DFT results

Task: estimate the r2SCAN result for orthorhombic Au2GeSb [Pmmn].
Answer: 400–700 nm absorption cross section per volume of a sphere in water in the small-particle limit 14 μm²/μm³ and 700–1350 nm absorption cross section per volume of a sphere in water in the small-particle limit 3.0 μm²/μm³